- Y$_3$AgIn$_5$ (space group P31m, trigonal), neutral Y vacancy defect, supercell of 27 atoms: r²SCAN+SOC density of states within about 0.4 eV of the Fermi level 0.384 states/eV per atom